DFT results

orthorhombic Hf4O4TeS3 [Pmm2]; rev-vdW-DF2 (remark: doubtful: the cells may differ in a second way, such as a distortion that only some of them made, so their differences needn't come from the stated change); total energy minus that of the I4mm configuration in which 57% of pairs are unlike 10.37 meV per atom